gas-phase reaction Rh(hfac)(chd) + H2 → RhH(chd) + Hhfac, chd: 1,3-cyclohexadiene, hfac: hexafluoroacetylacetonato by transition-state theory on ωB97M(2)//PBE0-D3(BJ) (remark: not checked against measurements; the saddle lies below the separated products; oxidative addition wasn't searched) => log10 of the rate per molecule in s⁻¹ under 100 Pa of the co-reactant (200 °C) -12.8, log10 of the rate per molecule in s⁻¹ under 100 Pa of the co-reactant (300 °C) -8.6, log10 of the rate per molecule in s⁻¹ under 100 Pa of the co-reactant (400 °C) -5.7
gas-phase reaction Ta(NEtMe)5 + H2S → Ta(NEtMe)4(SH) + HNEtMe by transition-state theory on ωB97M-V//PBE0-D3(BJ) (remark: not checked against measurements; the barrier from the reactants' complex may be much higher) => log10 of the rate per molecule in s⁻¹ under 100 Pa of the co-reactant (200 °C) -1.7, log10 of the rate per molecule in s⁻¹ under 100 Pa of the co-reactant (300 °C) -1.1, log10 of the rate per molecule in s⁻¹ under 100 Pa of the co-reactant (400 °C) -0.7
gas-phase reaction SeI2 + NH3 → SeI(NH2) + HI by transition-state theory on CCSD(T)//PBE0-D3(BJ) (remark: not checked against measurements; the barrier from the reactants' complex may be much higher) => log10 of the rate per molecule in s⁻¹ under 100 Pa of the co-reactant (200 °C) -5.4, log10 of the rate per molecule in s⁻¹ under 100 Pa of the co-reactant (300 °C) -4.1, log10 of the rate per molecule in s⁻¹ under 100 Pa of the co-reactant (400 °C) -3.1
gas-phase reaction CoCl2(tmeda) + H2 → CoHCl(tmeda) + HCl, tmeda: tetramethylethylenediamine by transition-state theory on CCSD(T)//ωB97M-V (remark: not checked against measurements; the saddle lies below the separated products; oxidative addition wasn't searched) => log10 of the rate per molecule in s⁻¹ under 100 Pa of the co-reactant (200 °C) -9.7, log10 of the rate per molecule in s⁻¹ under 100 Pa of the co-reactant (300 °C) -7.2, log10 of the rate per molecule in s⁻¹ under 100 Pa of the co-reactant (400 °C) -5.5
gas-phase reaction PCl3 + H2O → PCl2(OH) + HCl by transition-state theory on PBE0-D3(BJ) (remark: not checked against measurements; the barrier from the reactants' complex may be much higher) => log10 of the rate per molecule in s⁻¹ under 100 Pa of the co-reactant (200 °C) -16.1, log10 of the rate per molecule in s⁻¹ under 100 Pa of the co-reactant (300 °C) -12.8, log10 of the rate per molecule in s⁻¹ under 100 Pa of the co-reactant (400 °C) -10.5
gas-phase reaction Ru(EtCp)(dmpd) + NH3 → Ru(dmpd)(NH2) + EtCpH, dmpd: 2,4-dimethylpentadienyl by transition-state theory on PBE0-D3(BJ) (remark: not checked against measurements; the saddle lies below the separated products; the barrier from the reactants' complex may be much higher) => log10 of the rate per molecule in s⁻¹ under 100 Pa of the co-reactant (200 °C) -17.4, log10 of the rate per molecule in s⁻¹ under 100 Pa of the co-reactant (300 °C) -14.0, log10 of the rate per molecule in s⁻¹ under 100 Pa of the co-reactant (400 °C) -11.6
gas-phase reaction PCl3 + NH3 → PCl2(NH2) + HCl by transition-state theory on ωB97M-V//PBE0-D3(BJ) (remark: not checked against measurements; the barrier from the reactants' complex may be much higher) => log10 of the rate per molecule in s⁻¹ under 100 Pa of the co-reactant (200 °C) -1.8, log10 of the rate per molecule in s⁻¹ under 100 Pa of the co-reactant (300 °C) -1.0, log10 of the rate per molecule in s⁻¹ under 100 Pa of the co-reactant (400 °C) -0.5
gas-phase reaction GaMe3 + H2S → GaMe2(SH) + CH4 by transition-state theory on PBE0-D3(BJ) (remark: not checked against measurements; the barrier from the reactants' complex may be much higher) => log10 of the rate per molecule in s⁻¹ under 100 Pa of the co-reactant (200 °C) -1.1, log10 of the rate per molecule in s⁻¹ under 100 Pa of the co-reactant (300 °C) -0.4, log10 of the rate per molecule in s⁻¹ under 100 Pa of the co-reactant (400 °C) 0.2
gas-phase reaction RuCp(allyl)(CO) + H2 → RuCpH(CO) + propene by transition-state theory on r2SCAN-D4//PBE0-D3(BJ) (remark: not checked against measurements; oxidative addition wasn't searched) => log10 of the rate per molecule in s⁻¹ under 100 Pa of the co-reactant (200 °C) -14.3, log10 of the rate per molecule in s⁻¹ under 100 Pa of the co-reactant (300 °C) -11.0, log10 of the rate per molecule in s⁻¹ under 100 Pa of the co-reactant (400 °C) -8.7
gas-phase reaction Ge(NMe2)4 + H2O → Ge(NMe2)3(OH) + HNMe2 by transition-state theory on ωB97M(2)//PBE0-D3(BJ) (remark: not checked against measurements; the barrier from the reactants' complex may be much higher) => log10 of the rate per molecule in s⁻¹ under 100 Pa of the co-reactant (200 °C) -5.7, log10 of the rate per molecule in s⁻¹ under 100 Pa of the co-reactant (300 °C) -4.2, log10 of the rate per molecule in s⁻¹ under 100 Pa of the co-reactant (400 °C) -3.2
the gas-phase reaction Al(OMe)3 + H2S → Al(OMe)2(SH) + MeOH by transition-state theory on ωB97M(2)//PBE0-D3(BJ) (remark: not checked against measurements; the saddle lies below the separated products; the reactants first form a complex; the barrier from the reactants' complex may be much higher) => log10 of the rate per molecule in s⁻¹ under 100 Pa of the co-reactant (200 °C) 4.0, log10 of the rate per molecule in s⁻¹ under 100 Pa of the co-reactant (300 °C) 3.8, log10 of the rate per molecule in s⁻¹ under 100 Pa of the co-reactant (400 °C) 3.6
gas-phase reaction InMe2(dmp) + H2O → InMe(OH)(dmp) + CH4, dmp: 3-dimethylaminopropyl by transition-state theory on ωB97M(2)//PBE0-D3(BJ) (remark: not checked against measurements; the barrier from the reactants' complex may be much higher) => log10 of the rate per molecule in s⁻¹ under 100 Pa of the co-reactant (200 °C) -5.5, log10 of the rate per molecule in s⁻¹ under 100 Pa of the co-reactant (300 °C) -4.1, log10 of the rate per molecule in s⁻¹ under 100 Pa of the co-reactant (400 °C) -3.2
the gas-phase reaction Ge(OMe)4 + H2O → Ge(OH)(OMe)3 + MeOH by transition-state theory on PBE0-D3(BJ) (remark: not checked against measurements; the barrier from the reactants' complex may be much higher) => log10 of the rate per molecule in s⁻¹ under 100 Pa of the co-reactant (200 °C) -3.7, log10 of the rate per molecule in s⁻¹ under 100 Pa of the co-reactant (300 °C) -2.6, log10 of the rate per molecule in s⁻¹ under 100 Pa of the co-reactant (400 °C) -1.9
gas-phase reaction TaBr5 + H2 → TaHBr4 + HBr by transition-state theory on r2SCAN-D4//PBE0-D3(BJ) (remark: not checked against measurements; the saddle lies below the separated products) => log10 of the rate per molecule in s⁻¹ under 100 Pa of the co-reactant (200 °C) -7.5, log10 of the rate per molecule in s⁻¹ under 100 Pa of the co-reactant (300 °C) -5.5, log10 of the rate per molecule in s⁻¹ under 100 Pa of the co-reactant (400 °C) -4.1